| compound | symmetry | case | functional | remark | result | lab value |
|---|---|---|---|---|---|---|
| Sn3Ge3N8 | R-3m | In substituting for Ge (4-fold site), 1 in 6 | LDA | doubtful | total spin moment m<sub>s</sub> of the cell 0.000 μB; largest local spin magnetic moment μ<sub>spin</sub> 0.000 μB | - |
| ceria (CeO<sub>2</sub>) | Fm-3m, No. 225 | (111) surface plane, film thickness 6.2 Å | PBEsol | - | conduction band minimum below the vacuum level 4.37 eV | CeO2 (Fm-3m): electron affinity 4 eV (from conduction band minimum versus vacuum) |
| matlockite PbFCl | - | point defect Se<sub>Cl</sub>, 1 out of 8 | LDA | - | total spin moment m<sub>s</sub> of the cell 1 μB; largest local spin magnetic moment μ<sub>spin</sub> 0.806 μB | - |
| ZnGe<sub>2</sub>SiTe<sub>2</sub> | R3m, No. 160 | nanosheet, thickness of 2 layers | LDA | doubtful | workfunction 5.86 eV | - |